Task: estimate the PBEsol+DMFT at 600 K, paramagnetic result for lithium cobalt silicate (#7) (double counting: following, kelvin: 600).
Answer: paramagnet's largest lasting local moment along one axis by DMFT 2.9 μB and largest instantaneous local moment along one axis by DMFT 2.89 μB

Q: What does PBE0 give for Lu4B2O9 (Cm)?
A: The volume is 11.8 Å³/atom.

Task: estimate the r2SCAN+rVV10 result for KBa<sub>2</sub>Cu<sub>3</sub>As<sub>3</sub> (#189).
Answer: shear modulus 33 GPa and Young's modulus 83 GPa

Task: estimate the PBE linear response, Monte Carlo result for SrMnSi (P4/nmm) (transition: Néel).
Answer: Néel temperature by linear response 221 K

Q: What does r²SCAN give for Cs<sub>2</sub>CuO<sub>2</sub> (#72)?
A: The density is 5.21 g/cm³, the energy above competing phases is 164 meV/atom and the cohesive energy is 3.19 eV/atom.

Q: What does a fit to the RPA's screening (on r2SCAN's bands) give for Ba<sub>2</sub>PbCl<sub>6</sub> (#189)?
A: The inverse range of the screening is 1.28 Å⁻¹.

Task: estimate the r²SCAN result for Ga<sub>2</sub>B<sub>3</sub>P<sub>5</sub>O<sub>20</sub> (#5).
Answer: formation energy -2.40 eV/atom

Q: What does r2SCAN+U give for Ac2NiPdO6 (Fm-3m)?
A: The largest atomic moment is 1.57 μB, the magnetisation is 0.00 T and the lead of parallel spins over the best other order is -82 meV per magnetic atom.